First-principles data

## In4NSb3 (Amm2)
r2SCAN results
density of electronic states g(E) within roughly 0.2 eV on either side of the Fermi level: 0.275 states/eV per atom

## LaMg2Cu2 (I4/mmm)
LDA results
density of electronic states g(E) within roughly 0.2 eV on either side of the Fermi level: 0.624 states/eV per atom

## KMg4P3 (P4/mmm)
r2SCAN results
electron effective mass: 0.41 m_e

## ordered MoGe0.5Si1.5 (P4/nmm)
PET-OMAD-S (machine-learned potential) results
formation energy from the elements: -0.5 eV atom⁻¹

## Ba2WO5 (Pnma), ε_[001] = +3%, uniaxial
r2SCAN results
elastic strain energy: 5.140 meV/atom
σ_uniaxial (tensile > 0): 3.484 GPa

## KLiMgTe2 (I-4m2)
N12-SX results
computed Eg: 3.1 eV

## MgBeAsH (P3m1)
MACE-MPA-0 (machine-learned potential) results
elastic constant C44: 21.79 GPa
Poisson's ratio νH in the Hill approximation: 0.313
longitudinal acoustic velocity (polycrystalline average): 5.399 km/s
vt (polycrystal): 2.815 km/s
ΘD (elastic): 398.4 K

## ordered In0.5Al2.5N2Sb (R3)
PBEsol results
atomic volume: 18 Å^3/atom

## Ti3W3Al2C4 (P-3m1)
PBEsol results
formation energy from the elements: -0.4 eV atom⁻¹

## ordered RaZr0.5Ti0.5O3 (Fm-3m)
PBEsol results
remark: doubtful: two programs disagree under PBEsol
static k value: 415

## HfVWSi6 (Fmm2)
r2SCAN results
density of electronic states g(E) within roughly 0.2 eV on either side of the Fermi level: 0.231 states/eV per atom

## RbTaSCl4 (C2), -2% (010) biaxial strain
PBEsol results
remark: without LO-TO splitting
highest phonon wavenumber at q = 0 (without LO–TO splitting): 468 1/cm